DFT results

HgZn4Te5 (space group R3m) by r2SCAN (remark: without LO-TO splitting) -> highest optical phonon frequency at Γ 195 1/cm